Simulation summary

The (11-20) facet of CuPt-ordered As2GaIn (film 10.4 angstroms in thickness) was studied in PBEsol, where its ionization potential (IP) equals 4.90 eV.